Calculated properties

gallium aluminum oxide (GaAlO3) (Pna2_1, no. 33), at T = 300 K
functional: r2SCAN
a-axis κ_ph within one 100 nm crystallite: 3.8 W/m-K
b-axis lattice thermal conductivity of a single 100 nm grain: 3.0 W/m-K
c-axis κ_ph within one 100 nm crystallite: 3.2 W/m-K

GaRhF6 (R-3), at 300 K
functional: r2SCAN
a-axis κ_ph within one 100 nm crystallite: 9.7 W/m-K
b-axis lattice thermal conductivity of a single 100 nm grain: 9.7 W/m-K
c-axis κ_ph within one 100 nm crystallite: 14 W/m-K